(CH<sub>3</sub>)<sub>3</sub>CNH* on Mo(110); rev-vdW-DF2; shortest bond from adsorbate N to surface Mo: 2.18 Å; longest C-C bond length within the adsorbate: 1.54 Å; C-N bond length within the adsorbate: 1.50 Å
Mo/N-terminated β-Mo<sub>2</sub>N(001) with adsorbed NH<sub>2</sub>; rev-vdW-DF2; shortest bond from adsorbate N to surface Mo: 2.20 Å; longest N-H bond length within the adsorbate: 1.03 Å